Relaxed structures from a DFT study of IrSi (Pnma); MnP-type structure, axes b < a < c, in tension along [001]

They can include metastable forms, forms that only their symmetry keeps from distorting, and reference structures, such as a clean host or a free molecule. Many lattices were held, and may come from another functional.

The crystal (IrSi), relaxed in r2SCAN with its tensile strain held at 1% and its other strains free:
{"group": "Pnma", "cell": {"a": 5.54, "b": 3.222, "c": 6.333}, "sites": [["Ir", "4c", 0.0006, 0.25, 0.294], ["Si", "4c", 0.1823, 0.25, 0.9384]]}

The crystal (IrSi), relaxed in r2SCAN with its tensile strain held at 2.5% and its other strains free:
{"group": "Pnma", "cell": {"a": 5.535, "b": 3.184, "c": 6.427}, "sites": [["Ir", "4c", 0.0008, 0.75, 0.793], ["Si", "4c", 0.1835, 0.25, 0.5596]]}

The crystal (IrSi), relaxed in r2SCAN with its tensile strain held at 5% and its other strains free:
{"group": "Pnma", "cell": {"a": 5.527, "b": 3.122, "c": 6.584}, "sites": [["Ir", "4c", 0.0039, 0.75, 0.7086], ["Si", "4c", 0.1858, 0.25, 0.9431]]}

The crystal (IrSi), relaxed in r2SCAN with its tensile strain held at 7.5% and its other strains free:
{"group": "Pnma", "cell": {"a": 5.51, "b": 3.075, "c": 6.741}, "sites": [["Ir", "4c", 0.0079, 0.75, 0.7897], ["Si", "4c", 0.1888, 0.25, 0.5553]]}

The crystal (IrSi), relaxed in r2SCAN with its tensile strain held at 10% and its other strains free:
{"group": "Pnma", "cell": {"a": 5.492, "b": 3.029, "c": 6.897}, "sites": [["Ir", "4c", 0.0114, 0.75, 0.7882], ["Si", "4c", 0.1926, 0.25, 0.5542]]}

The crystal (IrSi), relaxed in r2SCAN with its tensile strain held at 12.5% and its other strains free:
{"group": "Pnma", "cell": {"a": 5.469, "b": 2.992, "c": 7.054}, "sites": [["Ir", "4c", 0.0137, 0.75, 0.7864], ["Si", "4c", 0.1969, 0.25, 0.5535]]}

The crystal (IrSi), relaxed in r2SCAN with its tensile strain held at 15% and its other strains free:
{"group": "Pnma", "cell": {"a": 5.444, "b": 2.961, "c": 7.211}, "sites": [["Ir", "4c", 0.0167, 0.75, 0.7157], ["Si", "4c", 0.2016, 0.25, 0.9467]]}

The crystal (IrSi), relaxed in r2SCAN with its tensile strain held at 20% and its other strains free:
{"group": "Pnma", "cell": {"a": 5.405, "b": 2.893, "c": 7.524}, "sites": [["Ir", "4c", 0.0201, 0.75, 0.7676], ["Si", "4c", 0.2345, 0.25, 0.5471]]}

The crystal (IrSi), relaxed in r2SCAN with its tensile strain held at 18.75% and its other strains free:
{"group": "Pnma", "cell": {"a": 5.418, "b": 2.912, "c": 7.446}, "sites": [["Ir", "4c", 0.0261, 0.25, 0.7816], ["Si", "4c", 0.2139, 0.75, 0.5539]]}

The crystal (IrSi), relaxed in r2SCAN with its tensile strain held at 17.5% and its other strains free:
{"group": "Pnma", "cell": {"a": 5.427, "b": 2.928, "c": 7.368}, "sites": [["Ir", "4c", 0.0235, 0.25, 0.7836], ["Si", "4c", 0.2087, 0.75, 0.5543]]}

The crystal (IrSi), relaxed in PBEsol with its tensile strain held at 1% and its other strains free:
{"group": "Pnma", "cell": {"a": 5.533, "b": 3.195, "c": 6.337}, "sites": [["Ir", "4c", 0.0029, 0.25, 0.295], ["Si", "4c", 0.1832, 0.25, 0.9393]]}

The crystal (IrSi), relaxed in PBEsol with its tensile strain held at 2.5% and its other strains free:
{"group": "Pnma", "cell": {"a": 5.529, "b": 3.155, "c": 6.431}, "sites": [["Ir", "4c", 0.0013, 0.25, 0.206], ["Si", "4c", 0.1845, 0.25, 0.5586]]}

The crystal (IrSi), relaxed in PBEsol with its tensile strain held at 5% and its other strains free:
{"group": "Pnma", "cell": {"a": 5.521, "b": 3.092, "c": 6.588}, "sites": [["Ir", "4c", 0.0018, 0.75, 0.7078], ["Si", "4c", 0.1868, 0.25, 0.9444]]}

The crystal (IrSi), relaxed in PBEsol with its tensile strain held at 7.5% and its other strains free:
{"group": "Pnma", "cell": {"a": 5.5, "b": 3.046, "c": 6.745}, "sites": [["Ir", "4c", 0.0054, 0.75, 0.7096], ["Si", "4c", 0.1899, 0.25, 0.9461]]}

The crystal (IrSi), relaxed in PBEsol with its tensile strain held at 10% and its other strains free:
{"group": "Pnma", "cell": {"a": 5.479, "b": 3.003, "c": 6.901}, "sites": [["Ir", "4c", 0.0094, 0.25, 0.7884], ["Si", "4c", 0.1936, 0.75, 0.5526]]}

The crystal (IrSi), relaxed in PBEsol with its tensile strain held at 12.5% and its other strains free:
{"group": "Pnma", "cell": {"a": 5.453, "b": 2.968, "c": 7.058}, "sites": [["Ir", "4c", 0.0125, 0.75, 0.7137], ["Si", "4c", 0.198, 0.25, 0.9482]]}

The crystal (IrSi), relaxed in PBEsol with its tensile strain held at 15% and its other strains free:
{"group": "Pnma", "cell": {"a": 5.426, "b": 2.937, "c": 7.215}, "sites": [["Ir", "4c", 0.0142, 0.75, 0.7159], ["Si", "4c", 0.203, 0.25, 0.949]]}

The crystal (IrSi), relaxed in PBEsol with its tensile strain held at 17.5% and its other strains free:
{"group": "Pnma", "cell": {"a": 5.402, "b": 2.894, "c": 7.372}, "sites": [["Ir", "4c", 0.0134, 0.75, 0.7708], ["Si", "4c", 0.2216, 0.25, 0.5451]]}

The crystal (IrSi), relaxed in PBEsol with its tensile strain held at 16.25% and its other strains free:
{"group": "Pnma", "cell": {"a": 5.414, "b": 2.919, "c": 7.294}, "sites": [["Ir", "4c", 0.0166, 0.75, 0.7179], ["Si", "4c", 0.2069, 0.25, 0.9496]]}

The crystal (IrSi), relaxed in PBEsol with its tensile strain held at 17.19% and its other strains free:
{"group": "Pnma", "cell": {"a": 5.405, "b": 2.906, "c": 7.352}, "sites": [["Ir", "4c", 0.0188, 0.75, 0.7807], ["Si", "4c", 0.2102, 0.25, 0.55]]}

The crystal (IrSi), relaxed in PBEsol with its tensile strain held at 16.88% and its other strains free:
{"group": "Pnma", "cell": {"a": 5.407, "b": 2.91, "c": 7.333}, "sites": [["Ir", "4c", 0.0166, 0.75, 0.7201], ["Si", "4c", 0.2099, 0.25, 0.9507]]}

The crystal (IrSi), relaxed in RPBE with its tensile strain held at 1% and its other strains free:
{"group": "Pnma", "cell": {"a": 5.594, "b": 3.256, "c": 6.396}, "sites": [["Ir", "4c", 0.0008, 0.25, 0.2062], ["Si", "4c", 0.1828, 0.25, 0.5615]]}

The crystal (IrSi), relaxed in RPBE with its tensile strain held at 2.5% and its other strains free:
{"group": "Pnma", "cell": {"a": 5.591, "b": 3.216, "c": 6.491}, "sites": [["Ir", "4c", 0.0009, 0.75, 0.7929], ["Si", "4c", 0.184, 0.25, 0.5594]]}

The crystal (IrSi), relaxed in RPBE with its tensile strain held at 5% and its other strains free:
{"group": "Pnma", "cell": {"a": 5.584, "b": 3.155, "c": 6.649}, "sites": [["Ir", "4c", 0.0045, 0.75, 0.7088], ["Si", "4c", 0.1862, 0.25, 0.9434]]}

The crystal (IrSi), relaxed in RPBE with its tensile strain held at 7.5% and its other strains free:
{"group": "Pnma", "cell": {"a": 5.567, "b": 3.105, "c": 6.808}, "sites": [["Ir", "4c", 0.0081, 0.75, 0.7896], ["Si", "4c", 0.1892, 0.25, 0.5548]]}

The crystal (IrSi), relaxed in RPBE with its tensile strain held at 10% and its other strains free:
{"group": "Pnma", "cell": {"a": 5.547, "b": 3.061, "c": 6.966}, "sites": [["Ir", "4c", 0.0116, 0.75, 0.288], ["Si", "4c", 0.193, 0.25, 0.0537]]}

The crystal (IrSi), relaxed in RPBE with its tensile strain held at 12.5% and its other strains free:
{"group": "Pnma", "cell": {"a": 5.524, "b": 3.024, "c": 7.124}, "sites": [["Ir", "4c", 0.0151, 0.25, 0.2864], ["Si", "4c", 0.1974, 0.75, 0.0532]]}

The crystal (IrSi), relaxed in RPBE with its tensile strain held at 15% and its other strains free:
{"group": "Pnma", "cell": {"a": 5.499, "b": 2.993, "c": 7.282}, "sites": [["Ir", "4c", 0.0187, 0.25, 0.2847], ["Si", "4c", 0.2023, 0.75, 0.0532]]}

The crystal (IrSi), relaxed in RPBE with its tensile strain held at 17.5% and its other strains free:
{"group": "Pnma", "cell": {"a": 5.48, "b": 2.959, "c": 7.441}, "sites": [["Ir", "4c", 0.0257, 0.75, 0.2838], ["Si", "4c", 0.2093, 0.25, 0.0539]]}

The crystal (IrSi), relaxed in RPBE with its tensile strain held at 20% and its other strains free:
{"group": "Pnma", "cell": {"a": 5.464, "b": 2.93, "c": 7.599}, "sites": [["Ir", "4c", 0.0334, 0.75, 0.7815], ["Si", "4c", 0.2205, 0.25, 0.5548]]}

The crystal (IrSi), relaxed in RPBE with its tensile strain held at 16.25% and its other strains free:
{"group": "Pnma", "cell": {"a": 5.491, "b": 2.978, "c": 7.362}, "sites": [["Ir", "4c", 0.0234, 0.75, 0.2854], ["Si", "4c", 0.2052, 0.25, 0.0545]]}
